We ran evGW@r2SCAN on MgTe [F-43m, #216] and found that its calculated direct gap E_g,dir is 4.422 eV. As measured, MgTe (F-43m) has a band gap of 3.4 eV (zincblende, direct, low temperature). We ran BEEF-vdW on CdK2Se4Si [I-42m, #121] and found that its calculated direct gap E_g,dir is 2.350 eV. We ran hybrid DFT (HSE06) on Al5Bi3Se3 [Pmm2, #25] and found that its calculated direct gap E_g,dir is 0.606 eV. When Ba3Hf2O9Ti [P-3m1, #164] is calculated with hybrid DFT (HSE06), the calculated direct gap E_g,dir is 4.410 eV.